DFT results

crystal  space group  system  method  result
monoclinic Pb2Si2CGe3  Pm, #6  -  SevenNet-0 (machine-learned potential)  lowest zone-center optical phonon frequency (negative if imaginary) 35.97 cm⁻¹
trigonal Al2LuScO6  P-3m1, #164  -  PET-OMat-S (machine-learned potential)  lowest zone-center optical phonon frequency (negative if imaginary) 103.1 cm⁻¹
tetragonal ordered Sc0.25In0.25Al0.5N  I-4, #82  +2.4% uniaxial strain along [001]  PBEsol  lowest zone-center optical phonon frequency (negative if imaginary) 180.9 cm⁻¹; direction-averaged optical dielectric constant 6.035; long-wavelength index of refraction (isotropic average) 2.457; extraordinary minus ordinary refractive index -0.051
monoclinic PtTi3Si4  Pm, #6  -  MACE-MPA-0 (machine-learned potential)  lowest zone-center optical phonon frequency (negative if imaginary) 69.58 cm⁻¹
3R-MoSSe  -  -  r2SCAN+D3(BJ)  lowest zone-center optical phonon frequency (negative if imaginary) 209.9 cm⁻¹
wurtzite gallium antimonide  -  +3.38% shear strain between [1-100] and [11-20]  PBEsol  lowest zone-center optical phonon frequency (negative if imaginary) 35.86 cm⁻¹
InN (indium nitride)  -  -1.2% biaxial strain in the (11-20) plane  GFN1-xTB (tight binding)  lowest zone-center optical phonon frequency (negative if imaginary) 66.77 cm⁻¹
monoclinic SrSeS  Cc, #9  -  PBE+D3(BJ)  lowest zone-center optical phonon frequency (negative if imaginary) 64.54 cm⁻¹
1T-vanadium disulfide  -  on the lattice of TaS2  PBE+D3(BJ)  lowest zone-center optical phonon frequency (negative if imaginary) 79.99 cm⁻¹
ZnO (zinc oxide)  -  -  LDA  lowest zone-center optical phonon frequency (negative if imaginary) 90.16 cm⁻¹
orthorhombic ordered Sn0.25Si0.75O2  Fmm2, #42  -  SevenNet-0 (machine-learned potential)  lowest zone-center optical phonon frequency (negative if imaginary) -129.2 cm⁻¹
orthorhombic ZrHf4C2N3  Imm2, #44  -  MACE-MPA-0 (machine-learned potential)  lowest zone-center optical phonon frequency (negative if imaginary) 96.58 cm⁻¹
cubic TlWRb2F6  Fm-3m, #225  -  MACE-MPA-0 (machine-learned potential)  lowest zone-center optical phonon frequency (negative if imaginary) -87.23 cm⁻¹
Zn3HgS3Se  Pm  -  PET-OMat-S+D3(BJ) (machine-learned potential)  lowest zone-center optical phonon frequency (negative if imaginary) 14.19 cm⁻¹
trigonal PbSi3C4  P3m1, #156  +0.75% uniaxial strain along [11-20]  MACE-MPA-0 (machine-learned potential)  lowest zone-center optical phonon frequency (negative if imaginary) 90.36 cm⁻¹
orthorhombic PbGe7  Pmm2, #25  -  PBE  lowest zone-center optical phonon frequency (negative if imaginary) 40.61 cm⁻¹